Compound	Space group	System	Functional	Remark	Average nearest-neighbor outward relaxation at the defect site [Å]	max. displacement of host atoms [Å]
GaIn5P6	P-4m2	neutral antisite gallium on the indium sublattice (site 1 of 3), simulation box of 24 atoms	GGA-PBEsol	-	-0.139	0.146
CHfNTi	R3m	neutral hafnium monovacancy, simulation box of 28 atoms	GGA-PBE	-	0.089	0.109
Al2Ga4N5P	P3m1	neutral gallium monovacancy (site 4 of 4), simulation box of 36 atoms	GGA-PBE	-	0.340	0.569
HfMoS4	P-6m2	neutral molybdenum monovacancy, simulation box of 24 atoms	PBE+D3(BJ)	doubtful: the cell, or its vacuum, may be too small for this result	0.119	0.658